Task: estimate the HSE06-D3(BJ)//r2SCAN+rVV10 result for HfCl4 adsorbed on a full inhibitor layer of ethanol (bound by EtOH + OH* → C2H5O* + H2O; 4.7 per nm²), less one molecule per cell, on non-crystalline Ta2O5 with 4.7 surface OH groups per square nanometer (1.27 nm² cell) (remark: not checked against measurements; one patch of a glass that a learned potential made; the slab has a lower form).
Answer: energy of molecular adsorption, with negative values meaning bound -1.41 eV

Q: What does r2SCAN+rVV10 give for tricarbonyl(trimethylenemethane)ruthenium adsorbed on a full inhibitor layer of acetic acid (bound by AcOH → C2H3O2* + ½ H2; 5.6 per nm²), less one molecule per cell, on clean TiN (100) facet (1.78 nm² cell) (remark: not checked against measurements)?
A: The energy of molecular adsorption, with negative values meaning bound is -1.07 eV.

Task: estimate the HSE06-D3(BJ)//r2SCAN+rVV10 result for H2 adsorbed on amorphous HfO2 (OH density 6.7 nm⁻²) bearing the surface product of Mo(CO)6 → Mo(CO)5* + CO (1.19 nm² cell) (remark: not checked against measurements; one patch of a glass that a learned potential made).
Answer: energy of molecular adsorption, with negative values meaning bound -0.14 eV

Q: What does rev-vdW-DF2//r2SCAN+rVV10 give for tetraisopropoxohafnium adsorbed on a full inhibitor layer of acetic acid (bound by AcOH → C2H3O2* + ½ H2; 7.4 per nm²) on clean (110) surface of tungsten (1.48 nm² cell) (remark: not checked against measurements)?
A: The energy of molecular adsorption, with negative values meaning bound is -0.75 eV.

Task: estimate the r2SCAN+rVV10 result for SiH4 adsorbed on non-crystalline SiO2 with 4.1 surface OH groups per square nanometer (1.45 nm² cell) (remark: not checked against measurements; one patch of a glass that a learned potential made; the slab has a lower form).
Answer: energy of molecular adsorption, with negative values meaning bound -0.33 eV

Q: What does HSE06-D3(BJ)//r2SCAN+rVV10 give for tricarbonyl(trimethylenemethane)ruthenium adsorbed on a full inhibitor layer of butanethiol (bound by BuSH + OH* → C4H9S* + H2O; 3.0 per nm²) on hydroxylated m-ZrO2(-111), bridging OH coverage 4.5 nm⁻² (1.33 nm² cell) (remark: not checked against measurements; includes a rearrangement of the surface)?
A: The energy of molecular adsorption, with negative values meaning bound is -0.90 eV.

Q: What does rev-vdW-DF2//r2SCAN+rVV10 give for tetrakis(dimethylamido)hafnium adsorbed on a full inhibitor layer of ethanol (bound by EtOH → C2H5O* + ½ H2; 5.9 per nm²), less one molecule per cell, on clean (110) surface of molybdenum (1.54 nm² cell) (remark: not checked against measurements; the reference layer relaxed to a lower form)?
A: The energy of molecular adsorption, with negative values meaning bound is -0.55 eV.

Q: What does rev-vdW-DF2//r2SCAN+rVV10 give for Mo(CO)6 adsorbed on a full inhibitor layer of pivalic acid (bound by tBuCOOH + NH2* → C5H9O2* + NH3; 3.4 per nm²), less one molecule per cell, on NH2/NH-terminated amorphous Si3N4 (4.3 NH2/nm², 4.3 NH/nm²) (1.16 nm² cell) (remark: not checked against measurements; one patch of a glass that a learned potential made; the slab has a lower form)?
A: The energy of molecular adsorption, with negative values meaning bound is -0.51 eV.

Task: estimate the r2SCAN+rVV10 result for MoCl5 adsorbed on a full inhibitor layer of butylphosphonic acid (bound by BuPO3H2 + H* → PC4H10O3* + H2; 5.1 per nm²), less one molecule per cell, on H-capped silicon (100)-(2×1) surface, one H on each atom of the dimers (1.18 nm² cell) (remark: not checked against measurements).
Answer: energy of molecular adsorption, with negative values meaning bound -0.68 eV

Task: estimate the optB88-vdW//r2SCAN+rVV10 result for tetrakis(tert-butoxo)hafnium adsorbed on a full inhibitor layer of butylphosphonic acid (bound by BuPO3H2 → PC4H10O3* + ½ H2; 5.4 per nm²), less one molecule per cell, on bare Cu(111) (1.48 nm² cell) (remark: not checked against measurements; the reference layer relaxed to a lower form).
Answer: energy of molecular adsorption, with negative values meaning bound -1.11 eV

Task: estimate the optB88-vdW//r2SCAN+rVV10 result for HfCl4 adsorbed on a full inhibitor layer of hexafluoroacetylacetone (enol) (bound by Hhfac → C5HO2F6* + ½ H2; 2.5 per nm²) on clean (0001) surface of ruthenium (1.57 nm² cell) (remark: not checked against measurements).
Answer: energy of molecular adsorption, with negative values meaning bound -0.49 eV

Q: What does rev-vdW-DF2//r2SCAN+rVV10 give for tetrakis(dimethylamido)hafnium adsorbed on a full inhibitor layer of butanethiol (bound by BuSH → C4H9S* + ½ H2; 6.1 per nm²), less one molecule per cell, on clean (0001) surface of cobalt (1.47 nm² cell) (remark: not checked against measurements)?
A: The energy of molecular adsorption, with negative values meaning bound is -0.48 eV.